Simulation summary

## Na2Y(CO3)F3 [Pbca]
r2SCAN+rVV10 results
heat of formation: -2.99 eV per atom

## rhombohedral NdRhCl [R3̄m]
rev-vdW-DF2 results
density: 6.22 g cm⁻³
energy above the lowest-energy combination of other phases: 72 meV/atom
density of states at the Fermi energy: 0.13 per eV per atom